DFT results

r²SCAN predicts that Sr2AlInSn2 (space group P6_3mc) has an energy of mixing ΔE_mix (reference states: SrInSn and SrAlSn, both in space group P63/mmc) of 9.08 meV per atom.